DFT results

Sc3AgIn2 [P-3m1], (10-10) slab, slab thickness = 12.8 Å by LDA (remark: doubtful: it includes the strain energy of another functional's geometry) → surface energy 1.36 J/m2